Q: What does BLYP give for VB (Cmcm) (on the lattice of TaB)?
A: The N(E) within ~0.2 eV of E_F is 0.483 states/eV per atom and the Fermi-surface average of v_F is 2.722 10⁵ m/s.